Computed values

ordered Mg0.25Zn0.75Te (No. 121) was studied in r2SCAN+rVV10, where its lattice thermal conductivity along a at 300 K by the Boltzmann equation in r2SCAN equals 12.96 W/(m K), its lattice thermal conductivity along b at 300 K by the Boltzmann equation in r2SCAN equals 12.96 W/(m K), its lattice thermal conductivity along c at 300 K by the Boltzmann equation in r2SCAN equals 12.59 W/(m K), its free path beyond which half of the heat is carried at 300 K by the Boltzmann equation in r2SCAN equals 394.6 nm, its mean lattice thermal conductivity with one isotope of each element at 300 K by the Boltzmann equation in r2SCAN equals 13.22 W/(m K) and its share of the heat-carrying phonons' scattering that is by four-phonon collisions at 300 K by the Boltzmann equation in r2SCAN equals 21.8 %.
SrBeSbF (No. 129) was studied in HSE06, where its computed band gap equals 1.17 eV.
Hf2BBi (No. 194) was studied in Meep, on r2SCAN, where its contrast of the mask's dense lines equals 94.6 % and its mask's difference in best focus between two pitches equals 8.1 nm.
Within HSE06, Ge3AsP (No. 12) is found to have a volume of 24.5 Å³/atom.